At the DFT-r2SCAN level, Ta2MoTcNi2B4 (space group Pmm2) shows a r2SCAN resistivity of a square wire of width 8 nm at 300 K of 43.4 μΩ cm.

According to DFT-r2SCAN, NiBeP (space group F-43m) has a r2SCAN resistivity of a square wire of width 8 nm at 300 K of 27.5 μΩ cm.

According to DFT-r2SCAN, CaTaN2 (space group R-3m) has a r2SCAN resistivity of a square wire of width 8 nm at 300 K of 62.1 μΩ cm.

According to DFT-r2SCAN, NaCl-type scandium monoselenide has a r2SCAN resistivity of a square wire of width 8 nm at 300 K of 62.6 μΩ cm.

According to DFT-r2SCAN, Sc₂NS (space group P6₃/mmc) has a r2SCAN resistivity of a square wire of width 8 nm at 300 K of 27.5 μΩ cm.

At the DFT-r2SCAN level, CsTi₆Ge₆Te₆ (space group Fmmm) shows a r2SCAN resistivity of a square wire of width 8 nm at 300 K of 25.2 μΩ cm.

According to DFT-r2SCAN, Ni2Be2Si (space group P3m1) has a r2SCAN resistivity of a square wire of width 8 nm at 300 K of 18.9 μΩ cm.

According to DFT-r2SCAN, HfGeTe (space group P4/nmm) has a r2SCAN resistivity of a square wire of width 8 nm at 300 K of 33.8 μΩ cm.

At the DFT-r2SCAN level, Cu₂ZnAl (space group P-3m1) shows a r2SCAN resistivity of a square wire of width 8 nm at 300 K of 15.0 μΩ cm.

At the DFT-r2SCAN level, SmPd₅Ag₂ (space group I4/mmm) shows a r2SCAN resistivity of a square wire of width 8 nm at 300 K of 32.1 μΩ cm.

According to DFT-r2SCAN, ordered Na₀.₅Li₀.₅C₆ (space group Immm) has a r2SCAN resistivity of a square wire of width 8 nm at 300 K of 10.8 μΩ cm.

At the DFT-r2SCAN level, CaBeSi (space group P6₃/mmc) shows a r2SCAN resistivity of a square wire of width 8 nm at 300 K of 99.8 μΩ cm.